Simulation summary

LAK run on Li2AgSn2 [I41/amd], r2SCAN structure finished: ballistic-limit conductance per cross-sectional area, current crossing the (001) plane = 0.259 ×10¹⁵ S/m², ballistic-limit conductance per cross-sectional area, current crossing the (100) plane = 0.370 ×10¹⁵ S/m², ballistic-limit conductance per cross-sectional area, current crossing the (110) plane = 0.350 ×10¹⁵ S/m², ballistic-limit conductance per cross-sectional area, current crossing the (101) plane = 0.370 ×10¹⁵ S/m², ballistic-limit conductance per cross-sectional area, current crossing the (111) plane = 0.350 ×10¹⁵ S/m²
HSE06 on r2SCAN geometries run on low-density amorphous InGaZnO4 (5.53 g/cm³), O atom (bonded to 1 Ga and 2 Zn; 3.01 Å from the defect) at an O vacancy holding two H (charge 0; as two H on metals; the missing O was bonded to 1 Ga and 2 Zn; nearest metals Zn at 1.7 Å, Ga at 2.2 Å, Zn at 2.6 Å, Zn at 3.3 Å and Ga at 3.7 Å) (remark: such values missed their lab check; a learned potential made the glass; includes a lasting rearrangement of the glass) finished: ¹⁷O QCC (C_Q) = 5.32 MHz
ωB97M-V/SMD//B3LYP-D4 with no outer waters run on the aqueous half-reaction [Co(OH)2(H2O)4]⁺ + H⁺ + e⁻ ⇌ [Co(OH)(H2O)5]⁺ (remark: this method missed its lab check; the method's mean absolute error on like measurements is 0.49 V) finished: standard reduction potential E° versus the standard hydrogen electrode = 1.93 V
DFT-r2SCAN run on added oxygen atom in amorphous MoN, in one cell, at the highest saddle of the easiest endless path, with nearby atoms Mo 1.99, Mo 2.11, Mo 2.12, Mo 2.17 Å away, without zero-point energy (remark: not checked against measurements; a most stable site has a host atom moved to another place, and a lower one may have been missed; an unconverged hop may be higher; for H in metallic glasses such barriers are mostly above the measured ones; a learned potential made the glass) finished: activation energy of the diffusion coefficient = 2.55 eV
scalar-relativistic r2SCAN run on an isolated pair of neutral C and Te atoms, lowest electronic state found, the interaction energy over the bare nuclei's repulsion (remark: not checked against measurements) finished: screening function φ(1 Å) = 0.0134, screening function φ(1.1 Å) = 0.00912, screening function φ(1.2 Å) = 0.00574, screening function φ(1.3 Å) = 0.00318, screening function φ(1.4 Å) = 0.00131, screening function φ(1.5 Å) = -1.53e-05
transition-state theory on r2SCAN+rVV10 run on Cu adatom on bare InAs(110) (remark: this method missed its lab check on barriers; the adatom is metastable, as it's lower once it enters or rearranges the surface; a lower route may have been missed; the prefactor is assumed, and may be tenfold off) finished: per-path rate constant for hopping in the lowest-barrier direction at 25 °C = 1.9e+06 s⁻¹, per-path rate constant for hopping in the lowest-barrier direction at 100 °C = 3e+07 s⁻¹, per-path rate constant for hopping in the lowest-barrier direction at 250 °C = 7e+08 s⁻¹, per-path rate constant for hopping in the lowest-barrier direction at 400 °C = 4e+09 s⁻¹
rev-vdW-DF2 run on elementary step TiCl3* → TiCl2* + Cl* on the Al-terminated (110) surface of γ-TiAl (remark: this method puts whole depositions too far uphill) finished: reaction energy for separately adsorbed reactants and products = 0.34 eV
r2SCAN+rVV10 run on HfO2 with the monoclinic P21/c structure and 6.25% cationic substitution by Ce, polar-phase (111) in-plane lattice, ε_∥ = 0%, this phase in its lowest-energy epitaxial orientation, single quasirandom Hf30Ce2O64 supercell (remark: the monoclinic phase is strongly distorted) finished: unit-cell volume per cation site = 35.32 Å3, average in-plane normal stress, (σ_1 + σ_2)/2, tension positive = 2.3 GPa
B2GP-PLYP-D3(BJ)//ωB97X-D3(BJ) run on the gas-phase dissociative electron attachment e⁻ + Si(iBu)F2 → SiF2⁻ + iBu (remark: not checked against measurements) finished: thermochemical reaction threshold ΔE(0 K) = 1.40 eV
DLPNO-CCSD(T)/CBS//B3LYP-D4 plus ωB97M-V/SMD solvation run on OH⁻ attack on a Si(OH)3-OSi(OH)3 cluster representing SiO2 with Si–O bond rupture in aqueous medium, 3 additional explicit H₂O, etchant at 1 mol L⁻¹, alternative pathway (associative) rather than the lowest found (remark: this method missed its lab check) finished: effective activation Gibbs energy at 25 °C (maximum rise above the lowest preceding minimum, reactants included) = 56.3 kJ/mol
PBE0-D3(BJ) run on gaseous Pt(EtCp)Me3 finished: permanent dipole moment = 2.00 D, HOMO energy level = -6.20 eV, calculated E_gap (HOMO-LUMO) = 5.95 eV, vibrational zero-point energy = 660.1 kJ/mol, standard entropy S° at 298 K = 502 J/(mol K), harmonic frequency of the mode with the highest IR intensity = 3039 1/cm
r2SCAN-D4//ωB97X-D3(BJ) run on gaseous NiCp2, name: bis(cyclopentadienyl)nickel finished: vertical ionization energy = 6.45 eV
transition-state theory on r2SCAN+rVV10 run on clean W(110), reaction MoF6 → MoF5* + F* at a full inhibitor layer of pyridine (bound by pyridine → C5H4N* + ½ H2; 4.7 per nm²), at a gas pressure of 10 Pa, in a 1.48 nm² simulation cell (remark: not checked against measurements; each molecule is taken to wait as the bound ion; from a constrained structure, not a true saddle; other bonds change too; the adsorbed precursor is ionized, so this holds only at about one per cell; the inhibitors move aside, over an unknown barrier; the product can fall back, so it assumes a further step that takes 1 s; the top may be a constrained point on the way into the layer; with estimated vibrations) finished: common logarithm of the net per-site reaction rate in s⁻¹ at 250 °C, competition from other reactions ignored = -7.2, common logarithm of the net per-site reaction rate in s⁻¹ at 400 °C, competition from other reactions ignored = -5.9, common logarithm of the net per-site reaction rate in s⁻¹ at 550 °C, competition from other reactions ignored = -5.1
r2SCAN+rVV10 run on clean Ru(0001), reaction Hf(NEtMe)4 → Hf(NEtMe)3* + NEtMe* (Hf(NEtMe)4 = tetrakis(ethylmethylamido)hafnium) at a full inhibitor layer of trimethoxy(propyl)silane (bound by Si(nPr)(OMe)3 → SiC6H15O3* + ½ H2; 1.9 per nm²), lateral cell area: 1.57 nm² (remark: the inhibitors move aside, over an unknown barrier) finished: reacting Hf–N bond distance at the saddle point = 3.34 Å, reacting N–Ru bond distance at the saddle point = 2.13 Å
DFT-r2SCAN run on beta-Si3N4 [P63/m], B on Si's site next to Hf on Si's site, charge 0, C1 but nearly Cs symmetry, atom: the defect's B, with 4 N as neighbours finished: largest principal self-force constant with all other atoms frozen = 23.7 eV/Å², self-force constant along the middle principal axis with the rest of the lattice frozen = 21.3 eV/Å², lowest eigenvalue of the single-atom Hessian (all other atoms frozen) = 13.1 eV/Å²
PBE0-D3(BJ) run on gas-phase reaction WO2(OiPr)2 → WO2(OH)(OiPr) + propene finished: magnitude of the imaginary vibrational frequency at the first-order saddle point = 833 1/cm, r‡(C···H), breaking = 1.188 Å, r‡(O···C), breaking = 2.396 Å, length of the incipient O-H bond at the first-order saddle point = 1.644 Å
rev-vdW-DF2 run on surface reaction Al(C2H5)3F_ads → Al(C2H5)2F_ads + C2H5_ads on Al3Ti(110), Al termination (remark: this method puts whole depositions too far uphill) finished: reaction energy for separately adsorbed reactants and products = -0.22 eV
B3LYP-D4/C-PCM with no outer waters run on aqueous [MoO3(C2H4NO2)]⁻, distorted trigonal bipyramidal, singlet, ligand bound by 1 O on N and 1 carbonyl O, protonated at amide N; ligand, in any protonation state: acetohydroxamate finished: d(N–H) of the most positively charged hydrogen = 1.020 Å, E_ZPE = 201.3 kJ/mol, coordination number of Mo = 5
PBE0-D3(BJ)//ωB97X-D3(BJ) run on the gas-phase dissociative ionization e⁻ + HfClBr2 → HfClBr⁺ + Br + 2 e⁻ (remark: not checked against measurements) finished: thermochemical reaction threshold ΔE(0 K) = 11.91 eV
B2GP-PLYP-D3(BJ)//ωB97X-D3(BJ) run on the gas-phase dissociative ionization e⁻ + VMe → V + CH3⁺ + 2 e⁻ (remark: not checked against measurements; a ground state's spin is unsure) finished: thermochemical reaction threshold ΔE(0 K) = 11.86 eV
r2SCAN-D4//ωB97X-D3(BJ) run on gas-phase dissociative ionization e⁻ + Bi(vinyl)2 → Bi(vinyl) + C2H3⁺ + 2 e⁻ (remark: not checked against measurements) finished: thermochemical reaction threshold ΔE(0 K) = 10.80 eV
DFT-r2SCAN run on monoclinic ZrO2, C at the O position neighboring H at an interstitial site, charge -1, at a 4-fold site of O, C1 symmetry, local vibrational mode: the highest of 2, mainly a stretch of C-H (remark: the structure may be metastable in r2SCAN) finished: mode kinetic energy fraction on the defect H = 0.93, mode kinetic energy fraction on the defect C = 0.07
ωB97M-V//ωB97X-D3(BJ) run on gas-phase ion-pair formation e⁻ + EtCHO → CH3CH2CO⁺ + H⁻ + e⁻, parent molecule: propanal (remark: not checked against measurements) finished: thermochemical reaction threshold ΔE(0 K) = 9.73 eV
optB88-vdW//rev-vdW-DF2 run on CH3N(C)CH2C* → CH3NC* + CH2C* on Al/Co-terminated CoAl(110) (remark: the same calculation in rev-vdW-DF2 missed its lab check) finished: reaction barrier measured from the adsorbed reactant = 0.95 eV